First-principles data

formula & system & functional & remark & result \\
\hline
freestanding AlN thin film with (0001) orientation and 6 cation layers derived from the wurtzite structure (P63mc) & 2×2 cell (33 Å²), adsorbed ion pairs at 2 per cell, F⁻ on the positive face, H⁺ on the negative face & r²SCAN+rVV10 & not checked against measurements; includes the effect of the field from its faces' net charge & surface excess stress per side of the slab, parallel to the 6.20 Å cell axis (negative if compressive) -4.95 N/m; excess stress per surface transverse to the 6.20 Å cell edge (positive values tensile) -4.99 N/m; magnitude of the excess shear stress per face along the 6.20 Å cell edge 0.10 N/m \\
amorphous Al$_{2}$O$_{3}$ surface bearing 7.2 OH groups per nm² & reaction C6H6N* + H2O → aniline + OH* at a full inhibitor layer of aniline (bound by aniline + OH* → C6H6N* + H2O; 4.5 per nm²), supercell area 1.11 nm², p$_{gas}$ = 10 Pa & transition-state theory on ωB97M-V//r²SCAN+rVV10 & r2SCAN+rVV10 missed its lab check on layers' densities and losses; a higher saddle may lie on the way; one patch of a glass that a learned potential made; the loss may only thin the layer; the slab has a lower form & log10(r$_{net}$ / s⁻¹) per site at 150 °C, competing reactions neglected -4.9; log10(r$_{net}$ / s⁻¹) per site at 250 °C, competing reactions neglected -3.8; log10(r$_{net}$ / s⁻¹) per site at 350 °C, competing reactions neglected -3.1; log10(r$_{net}$ / s⁻¹) per site at 450 °C, competing reactions neglected -2.5 \\